Calculations on ordered V7Se1.5S16.5 in P1, no. 1 with r2SCAN+rVV10 yield a formation energy of -0.86 eV/atom.

Calculations on Au1 Ga2 La1 in Cmcm, no. 63 with r2SCAN+rVV10 yield a shear modulus of 43 GPa and a Young's modulus of 112 GPa.

With PBEsol, Reuss's bound at 300 K, we obtain for SrAlSiN3 in P21 a Reuss bulk modulus at 300 K by PBEsol of 161 GPa.

With HSE06, we obtain for B2 Be2 Na4 O7 in C2, no. 5 a calculated band gap of 5.52 eV.

With r2SCAN+U, we obtain for Cr1 F6 W1 in Fm-3m, no. 225 a formation energy of -2.74 eV/atom.

With r²SCAN, we obtain for B2 Ba1 S4 in Cc, no. 9 a density of 3.15 g/cm³, an energy above competing phases of -36 meV/atom and a cohesive energy of 4.90 eV/atom.

With r2SCAN+rVV10, we obtain for Hf1 N1 Te1 in P4/nmm, no. 129 a density of 8.22 g/cm³, an energy above competing phases of 177 meV/atom, a cohesive energy of 5.89 eV/atom and a states at Fermi level of 0.25 per eV per atom.

Calculations on Mn2 P1 Rb1 Te1 in I4mm, no. 107 with PBEsol yield a net magnetic moment of 0.00 μB/atom.